[r2SCAN with HSE06 band edges] indium gallium zinc oxide (ZnInGaO4) in R3m, substitutional H on the O site (H_O), 3a position (0, 0, 0.36), optimal growth conditions for forming this defect (remark: further charges may be stable): formation energy with Fermi level at valence band top (charge +1) = -1.51 eV, formation energy with Fermi level at valence band top (charge 0) = 1.47 eV
[r2SCAN with HSE06 band edges] Ba2 Bi1 O4 in P1, substitutional F on the O site (F_O), 1a position (0.63, 0.63, 0.18), optimal growth conditions for forming this defect (remark: further charges may be stable): formation energy with Fermi level at valence band top (charge +1) = 0.23 eV, formation energy with Fermi level at valence band top (charge -1) = 1.48 eV